Task: estimate the r²SCAN result for the (111) surface of VWMo2 in Fm-3m (ending in Mo over W and, on the other side, ending in V over Mo).
Answer: surface energy averaged over both terminations 3.44 J m⁻² and mean direction-averaged surface stress (tensile positive) 1.2 N/m